Calculated properties

DFT-LDA run on a parallel bilayer of MoS2 in AbA AbA stacking, under a vertical pressure of 4 GPa, sites lettered from the bottom, anions in capitals (remark: not checked against measurements) finished: GSFE (enthalpy) w.r.t. AbA BcB stacking = 213.56 meV per unit cell, perpendicular distance between facing atomic planes of neighbouring layers = 3.252 Å
optB86b-vdW run on parallel bilayer of H-MoTe2 midway between AbA BcB and AbA CaC stacking, out-of-plane pressure of 1 GPa, stacking labeled bottom to top, anions in uppercase (remark: not checked against measurements; sensitive to the choice of valence shells) finished: GSFE (enthalpy) w.r.t. AbA BcB stacking = 31.95 meV per unit cell, perpendicular distance between facing atomic planes of neighbouring layers = 3.447 Å
optB86b-vdW run on R-stacked 2L-WS2 halfway along the sliding coordinate connecting the AbA BcB and AbA CaC states, out-of-plane pressure of 2 GPa, stacking labeled bottom to top, anions in uppercase (remark: not checked against measurements; sensitive to the choice of valence shells) finished: GSFE (enthalpy) w.r.t. AbA BcB stacking = 26.12 meV per unit cell, perpendicular distance between facing atomic planes of neighbouring layers = 2.969 Å
optB86b-vdW run on a parallel bilayer of WSe2 in AbA AbA stacking, under a vertical pressure of 2 GPa, sites lettered from the bottom, anions in capitals (remark: not checked against measurements; sensitive to the choice of valence shells) finished: GSFE (enthalpy) w.r.t. AbA BcB stacking = 139.80 meV per unit cell, perpendicular distance between facing atomic planes of neighbouring layers = 3.560 Å
r²SCAN+rVV10 run on Rh^h-stacked bilayer MoSe2 (AbA AbA), out-of-plane pressure of 4 GPa, stacking labeled bottom to top, anions in uppercase (remark: not checked against measurements) finished: GSFE (enthalpy) w.r.t. AbA BcB stacking = 207.85 meV per unit cell, perpendicular distance between facing atomic planes of neighbouring layers = 3.462 Å